Calculated properties

formula	space group	method	result
intermetallic Ti4Zn5Ga	No. 12	r²SCAN	elastic constant (C11) 206 GPa; elastic constant (C12) 85.4 GPa; elastic constant (C13) 44.8 GPa; elastic constant (C22) 165 GPa; elastic constant (C23) 88.6 GPa; elastic constant (C33) 200 GPa
intermetallic BaRhPt2In4	No. 166	r²SCAN	elastic constant (C11) 153 GPa; elastic constant (C12) 68.3 GPa; elastic constant (C13) 39.6 GPa; elastic constant (C33) 77.4 GPa; elastic constant (C44) 31.0 GPa; elastic constant (C14) -23.0 GPa
scandium iridium boride (Sc2Ir5B4)	No. 69	r²SCAN	elastic constant (C11) 487 GPa; elastic constant (C12) 115 GPa; elastic constant (C13) 124 GPa; elastic constant (C22) 367 GPa; elastic constant (C23) 166 GPa; elastic constant (C33) 479 GPa
calcium zirconium oxide (Ca2Zr3O8)	No. 12	r²SCAN	elastic constant (C44) 63.9 GPa; elastic constant (C55) 54.1 GPa; elastic constant (C66) 32.4 GPa; elastic constant (C15) -2.9 GPa; elastic constant (C25) -6.6 GPa; elastic constant (C35) -37.1 GPa
Li6CuB4O10	No. 1	r²SCAN	elastic constant (C44) 30.8 GPa; elastic constant (C55) 42.7 GPa; elastic constant (C66) 56.6 GPa; elastic constant (C14) 4.0 GPa; elastic constant (C15) -1.9 GPa; elastic constant (C16) -64.3 GPa
TiRhIn5	P4/mmm	r²SCAN	elastic constant (C11) 144 GPa; elastic constant (C12) 43.8 GPa; elastic constant (C13) 69.6 GPa; elastic constant (C33) 138 GPa; elastic constant (C44) 34.1 GPa; elastic constant (C66) 31.9 GPa
gadolinium titanium oxide (Gd2TiO5)	No. 14	r²SCAN	elastic constant (C46) 2.3 GPa
Ba3Al2Si4	C2/m	r²SCAN	elastic constant (C44) 36.3 GPa; elastic constant (C55) 32.7 GPa; elastic constant (C66) 46.7 GPa; elastic constant (C15) 3.8 GPa; elastic constant (C25) -1.7 GPa; elastic constant (C35) 1.1 GPa
intermetallic Y4InSn3	No. 25	r²SCAN	elastic constant (C11) 118 GPa; elastic constant (C12) 61.5 GPa; elastic constant (C13) 24.0 GPa; elastic constant (C22) 111 GPa; elastic constant (C23) 31.8 GPa; elastic constant (C33) 151 GPa
C4H3Cl4O4Rb	No. 2	r2SCAN+rVV10	elastic constant (C24) -0.9 GPa; elastic constant (C25) -1.6 GPa; elastic constant (C26) 3.5 GPa; elastic constant (C34) -0.9 GPa; elastic constant (C35) -2.6 GPa; elastic constant (C36) 1.7 GPa
intermetallic V6Mo3Cr	No. 11	r²SCAN	elastic constant (C46) -26.3 GPa
Mg2WO5	Cmcm	r²SCAN	elastic constant (C11) 333 GPa; elastic constant (C12) 98.5 GPa; elastic constant (C13) 116 GPa; elastic constant (C22) 187 GPa; elastic constant (C23) 40.6 GPa; elastic constant (C33) 246 GPa
Ti3O3N2	No. 8	r²SCAN	elastic constant (C44) 120 GPa; elastic constant (C55) 84.1 GPa; elastic constant (C66) 55.4 GPa; elastic constant (C15) 7.8 GPa; elastic constant (C25) -3.1 GPa; elastic constant (C35) -3.4 GPa
intermetallic Pd2PtZn3	No. 123	r²SCAN	elastic constant (C11) 278 GPa; elastic constant (C12) 101 GPa; elastic constant (C13) 147 GPa; elastic constant (C33) 206 GPa; elastic constant (C44) 87.6 GPa; elastic constant (C66) 60.3 GPa
barium titanium fluoride (BaTiF5)	No. 15	r2SCAN+U	elastic constant (C46) -7.5 GPa
intermetallic LaY2Co4Ga2	No. 12	r²SCAN	elastic constant (C44) 52.2 GPa; elastic constant (C55) 22.6 GPa; elastic constant (C66) 31.2 GPa; elastic constant (C15) -3.4 GPa; elastic constant (C25) 13.2 GPa; elastic constant (C35) 19.1 GPa
intermetallic BaMg2Zn2	No. 12	r²SCAN	elastic constant (C46) 2.4 GPa
YMn8Fe4	Cm	r²SCAN	elastic constant (C44) 58.8 GPa; elastic constant (C55) 85.0 GPa; elastic constant (C66) 57.7 GPa; elastic constant (C15) 5.6 GPa; elastic constant (C25) -4.3 GPa; elastic constant (C35) -2.6 GPa
intermetallic SrIr2CuGa4	No. 166	r²SCAN	elastic constant (C11) 192 GPa; elastic constant (C12) 99.6 GPa; elastic constant (C13) 42.6 GPa; elastic constant (C33) 106 GPa; elastic constant (C44) 33.5 GPa; elastic constant (C14) -27.4 GPa
La3ONSe2	No. 12	r²SCAN	elastic constant (C44) 43.6 GPa; elastic constant (C55) 15.5 GPa; elastic constant (C66) 37.7 GPa; elastic constant (C15) 15.8 GPa; elastic constant (C25) 15.6 GPa; elastic constant (C35) 27.6 GPa
intermetallic Ca3LaPt8	No. 160	r²SCAN	elastic constant (C11) 238 GPa; elastic constant (C12) 108 GPa; elastic constant (C13) 99.4 GPa; elastic constant (C33) 247 GPa; elastic constant (C44) 56.3 GPa; elastic constant (C14) -13.3 GPa
Co2NiPd6	Fmmm	r²SCAN	elastic constant (C44) 91.5 GPa; elastic constant (C55) 96.7 GPa; elastic constant (C66) 93.5 GPa
intermetallic HfCoCu	No. 63	r²SCAN	elastic constant (C44) 52.2 GPa; elastic constant (C55) 105 GPa; elastic constant (C66) 71.3 GPa
intermetallic LaNi	No. 63	r²SCAN	elastic constant (C11) 85.1 GPa; elastic constant (C12) 40.8 GPa; elastic constant (C13) 44.1 GPa; elastic constant (C22) 55.2 GPa; elastic constant (C23) 54.6 GPa; elastic constant (C33) 78.1 GPa